Computed values

wurtzite Al0.75Sc0.25N with In on 16.7% of the cation sites, stress-free, one quasi-random Al28Sc12In8N48 cell, uniform polarization reversal through the layered hexagonal structure
functional: r2SCAN+rVV10
remark: this method missed its lab check; real films switch at far lower fields
intrinsic coercive field from the maximum slope of the switching path, forward: 20.8 MV/cm
backward-switching intrinsic E_c, from the steepest gradient of the energy–polarization path: 21.3 MV/cm